Simulation summary

TiN(110)/Pca2_1-Hf0.5Zr0.5O2(001)/TiN(110) heterostructure under short-circuit boundary conditions, cation-ordered monodomain film of 8 cation layers, rocksalt TiN electrodes strained to the film lattice, sharp interfaces, P relative to cubic fluorite / PBEsol with a finer k-mesh on r2SCAN+rVV10 geometries (remark: the same calculation in HSE06 missed its lab check) / Φ_n (P pointing toward the interface): 0.50 eV
Mo [Im-3m], ordered Ga-for-Mo substitution (1 per 16 Mo sites), uncharged Mo15Ga ordered cell, symmetry Pm-3m / r2SCAN (remark: good to about 1 Å³) / ΔV per Ga atom vs. the undoped host: -1.2 Å^3
CoAl [Pm-3m], anti-site disordering, chemical long-range order 0.00 (1 ordered, 0 random), started with aligned moments, no lattice vibrations, averaged over all directions, both spin channels combined as parallel resistors / PBEsol + Kubo-Greenwood (remark: not checked against measurements; spin mixing could raise it; the lattice partly rebuilt itself on relaxing; a cell changed shape, which a film might not allow) / electrical resistivity in the T → 0 limit: 148 micro-ohm cm
bare Ge(001) slab with the (2×1) reconstruction, band of the rock of CH3 bonded to Si (mixed with the wag of SiH2 bonded to C and Ge; 2 modes per cell) at the reacting site after the step SiH3CH3(g) → SiH2CH3* + H* (at the two atoms of one dimer (bare Ge and bare Ge)), cell area 2.6 nm² / PBEsol (remark: not checked against measurements; the product may have lower forms) / infrared intensity per cell for polarization perpendicular to the surface: 100 km/mol
SiO2(101) (α-cristobalite, 4.9 NH2/nm²), band of the antisymmetric Hf-Cl stretch of Cl bonded to Hf (mixed with the symmetric Hf-N stretch of NH2 bonded to Hf and Si; one mode per cell) at the reacting site after the step N-H* + HfCl4 → N-HfCl3* + HCl, cell area 1.6 nm² / PBEsol (remark: such values missed their lab check in r2SCAN+rVV10; one of several forms of this termination; the product may have lower forms; less sure, as it couples to atoms that were held) / harmonic vibrational frequency: 309 1/cm
SiH2 adsorbed on Si-terminated Mo3Si(110) precovered with 17.7 F per nm², 1.35 nm² cell / rev-vdW-DF2 (remark: the surface itself rearranges; the layer rearranges into a higher form than its reference, and a lower one may exist; an adsorbed state may be short-lived) / shortest Si–Mo bond length between adsorbate and surface: 2.63 Å / nearest-neighbour distance from adsorbate Si to surface Si: 2.68 Å / maximum Si-H bond length within the adsorbate: 1.49 Å
the reaction SiH3Cl* → SiH3* + Cl* on Si-terminated tetragonal WSi2(112) precovered with 4.8 CH3 per nm², 1.24 nm² cell / RPBE//rev-vdW-DF2 (remark: the barrier may be too high, as the path starts above the reactants' lowest state; the surface itself rearranges; the layer rearranges into a higher form than its reference, and a lower one may exist; DFT didn't follow the whole path; the reactant is unbound in this method, so this means little) / activation energy from the adsorbed reactant: 2.34 eV
reaction 1/2 [Cu(iPr-amd)]2(g) + 7/2 [AlH(CH3)2]2(g) → CuAl2(s) + Al(iPr-amd)(CH3)2(g) + 4 Al(CH3)3(g) + 7/2 H2(g), iPr-amd: N,N'-diisopropylacetamidinate / rev-vdW-DF2 (remark: this method missed its lab check, putting depositions too far uphill) / reaction energy from total electronic energies: -0.29 eV / reaction free energy ΔG(T = 200 °C, p_i = 1 bar for each gas): -3.58 eV / reaction free energy ΔG(T = 300 °C, p_i = 1 bar for each gas): -4.21 eV / reaction free energy ΔG(T = 400 °C, p_i = 1 bar for each gas): -4.84 eV